{"compound": "HfNF", "space_group": "F-43m", "system": "-3.6% uniaxial strain along [111]", "method": "DFT (PBEsol)", "total (electronic + ionic) dielectric constant": 28.5}
{"compound": "SnGeSeTe", "system": "two-dimensional (2D) nanosheet, uniaxial strain εxx = -0.8%, x ∥ shortest lattice vector", "method": "DFT-LDA", "remark": "doubtful", "VBM depth below vacuum [eV]": 4.16}
{"compound": "Al3P2As", "space_group": "P3m1, trigonal", "system": "+1.5% axial strain along [0001] at fixed cross-section", "method": "DFT (PBEsol)", "average nearest-neighbor distance [angstrom]": 2.399, "d_min(Al–first shell) [angstrom]": 2.390, "longest Al bond length in the first coordination shell [angstrom]": 2.478}
{"compound": "Hf3NbN4", "space_group": "Pm-3m, cubic", "system": "keeping the Ti3NbN4 lattice", "method": "DFT (PBE)", "compression modulus [GPa]": 494}
{"compound": "TiMo3N4", "space_group": "P2/m", "system": "-2.4% biaxial strain in the (100) plane", "method": "r²SCAN+rVV10", "electronic density of states near the Fermi level (within about 0.2 eV) [states/eV per atom]": 0.426}
{"compound": "Hf2GeSiO8", "space_group": "C2/m", "method": "SevenNet-l3i5 (machine-learned potential)", "compression modulus [GPa]": 222}
{"compound": "AgBiSeTe", "space_group": "R3m, rhombohedral", "system": "+2.4% (11-20) biaxial strain", "method": "DFT (PBE)", "remark": "doubtful: the k-points may have missed a band edge, or a crossing of bands", "conduction-band effective mass [mₑ]": 0.38}
{"compound": "Cd2SnGeO6", "space_group": "R3, rhombohedral", "method": "PBE+D3", "directionally averaged hole effective mass (harmonic mean) [mₑ]": 2.038}
{"compound": "geikielite (magnesium titanium trioxide)", "system": "-3% axial strain along [11-20] at fixed cross-section", "method": "DFT (PBEsol)", "strain energy per atom [meV per atom]": 10.26, "longitudinal stress in uniaxial tension (+) or compression (−) [GPa]": -10.39}
{"compound": "VMnAg5", "space_group": "Cm, monoclinic", "system": "+3.38% [010]/[001] shear strain", "method": "PET-OMat-S (machine-learned potential)", "remark": "not the ground state", "strain energy per atom [meV per atom]": 3.424, "shear component of the stress tensor [GPa]": 1.894}
{"compound": "ordered Ta0.25Nb0.75Te2", "space_group": "P3m1, trigonal", "method": "DFT (PBE)", "remark": "doubtful: it includes the strain energy of another functional's geometry", "ΔEf [eV/atom]": -0.44}
{"compound": "ScCu2InO4", "space_group": "P-3m1, trigonal", "system": "biaxially strained by -3% in the (0001) plane, cell otherwise fixed", "method": "PET-OMAD-S+D3(BJ) (machine-learned potential)", "strain energy per atom [meV per atom]": 21.32, "mean in-plane normal stress in the tension-positive convention [GPa]": -9.468}
{"compound": "barium metagermanate", "space_group": "Amm2, orthorhombic", "method": "DFT (PBE)", "ΔEf [eV/atom]": -2.02}
{"compound": "Ti2Pt2GeSi", "space_group": "R3m, rhombohedral", "method": "MACE-MPA-0 (machine-learned potential)", "remark": "without LO-TO splitting", "highest phonon wavenumber at q = 0 (without LO–TO splitting) [cm-1]": 292}
{"compound": "2H-CuAlO2", "space_group": "P63/mmc", "system": "+2% biaxial strain in the (0001) plane", "method": "DFT (PBEsol)", "remark": "doubtful", "relative change in the (0001) interplanar spacing [%]": -0.670}
{"compound": "NiMo", "space_group": "P2/m, monoclinic", "method": "SevenNet-l3i5 (machine-learned potential)", "remark": "without LO-TO splitting", "highest phonon wavenumber at q = 0 (without LO–TO splitting) [cm-1]": 267}
{"compound": "ordered SnS1.25Se0.75", "system": "two-dimensional (2D) nanosheet", "method": "HSE06@PBE", "calculated lowest direct bandgap [eV]": 1.787}
{"compound": "EuTl4Te3", "space_group": "I4/mcm, tetragonal", "method": "PBE+U", "a-axis lattice constant [angstrom]": 9.035, "c-axis lattice parameter [angstrom]": 13.51}
{"compound": "BaSrHf2O6", "space_group": "Fm-3m, cubic", "method": "GW (G0W0 from PBE)", "calculated lowest direct bandgap [eV]": 5.183}
{"compound": "ordered Mg0.5Zn0.5O", "space_group": "P3m1, trigonal", "system": "+2% (0001) biaxial strain", "method": "WC", "volume [Å^3/atom]": 11.8}
{"compound": "austenite (elemental iron)", "method": "DFT (PBEsol)", "remark": "not the ground state", "net magnetization [μ_B/atom]": 0.87, "measured": "Fe (fcc, Fm-3m): saturation moment per atom 2.5 μB (film, metastable fcc, epitaxial, high-spin, lattice constant 3.65 A)"}
{"compound": "ordered Zr0.5Ti0.5Ge", "space_group": "Amm2, orthorhombic", "system": "+1.5% axial strain along [100] at fixed cross-section", "method": "PET-OMat-S (machine-learned potential)", "strain energy per atom [meV per atom]": 2.592, "longitudinal stress in uniaxial tension (+) or compression (−) [GPa]": 2.981}
{"compound": "RbNaLi2O2", "space_group": "Pmn21", "system": "-1.2% uniaxial strain along [001]", "method": "PBE+D3(BJ)", "calculated bandgap energy [eV]": 1.73}
{"compound": "NbVN2", "space_group": "Pmm2, orthorhombic", "system": "+1.5% (001) biaxial strain", "method": "DFT (PBEsol)", "electronic density of states near the Fermi level (within about 0.2 eV) [states/eV per atom]": 0.130, "strain energy per atom [meV per atom]": 9.879, "mean in-plane normal stress in the tension-positive convention [GPa]": 10.81}